Computed values

1. the product complex of the gas-phase ligand exchange TiF4 + SnCl4 → TiClF3 + SnCl3F, singlet: ωB97X-D3(BJ) r_Ti–F (bond cleaved in the reaction) 2.17 Å, MBO of the Ti–F bond that breaks in the reaction 0.27, r_Sn–Cl (bond cleaved in the reaction) 4.34 Å, MBO of the Sn–Cl bond that breaks in the reaction 0.00, distance between the Ti and Cl atoms that become bonded in the reaction 2.17 Å, MBO of the Ti–Cl bond that forms in the reaction 1.17
2. the product complex of the gas-phase ligand exchange PtF6 + TiCl4 → PtClF5 + TiCl3F, triplet: ωB97X-D3(BJ) distance between the Ti and F atoms that become bonded in the reaction 1.72 Å, MBO of the Ti–F bond that forms in the reaction 1.12